Simulation summary

compound	symmetry	case	method	E$_{vac}$ − E$_{VBM}$ [eV]
(11$\bar{2}$0) BeCdZnSe$_3$ surface	P3m1, trigonal	4.0 Å thick	r²SCAN	6.3
CaBiS$_2$F	-	two-dimensional crystal	GGA-PBE	5.1